DFT results

With r2SCAN, we obtain for YSc2SnN (P4/mmm) an interband ε_2 at 0.5 eV of 1.3, an interband ε_2 at 0.75 eV of 10, an interband ε_2 at 1 eV of 24, an interband ε_2 at 1.25 eV of 25, an interband ε_2 at 1.5 eV of 20 and an interband ε_2 at 2 eV of 7.8.